Simulation summary

A surface Al atom (bonded to 3 N, and to Br of the adsorbate; 1.8 Å below the adsorbate-free surface's top heavy atom) beside intact adsorbed HBr on (0001)-oriented AlN with three-quarters of a monolayer of fluorine atoms, referenced to the topmost aluminum layer (coverage 1.00 per nm²) was studied in r²SCAN ΔSCF on r²SCAN+rVV10 geometries (remark: its lab check passed, but had no case like this; the slab has an unscreened polarization field; the slab's own field lowers the top's lines by roughly 0.55 eV against the substrate's; its calibration, in a metal, may not carry over; at best metastable, as a reacted form is lower; a bond of the surface opens), where its E_B(Al 2p3/2) (adsorbate-free surface E_vac = 0, calibrated to one experimental line) equals 80.33 eV.